DFT results

Within r2SCAN+D3(BJ)-ATM, Na2LaSbTeS3 (space group #6) (remark: doubtful: the cell and its end members may not have kept one structure) is found to have a mixing enthalpy with respect to P2/m Na2LaSbTe4 and P2/m Na2LaSbS4 of 2.670 meV per atom.
Within PET-OMAD-S (machine-learned potential), Na2LaSbTe3S (space group #6) (remark: doubtful: the cell and its end members may not have kept one structure) is found to have a mixing enthalpy with respect to P2/m Na2LaSbTe4 and P2/m Na2LaSbS4 of -21.37 meV per atom.